DFT results

1. CoCu2Al3 (No. 164), at the lattice parameters of PtCu2Al3: HSE06 near-Fermi-level density of states (DOS, window half-width ≈ 0.2 eV) 0.211 states/eV per atom
2. Ba3Au4In2 (No. 12), uniaxial strain ε = -2.4% along [010]: PBEsol near-Fermi-level density of states (DOS, window half-width ≈ 0.2 eV) 0.641 states/eV per atom, total energy per atom referenced to zero strain 1.349 meV per atom, σ (uniaxial, tension positive) -0.616 GPa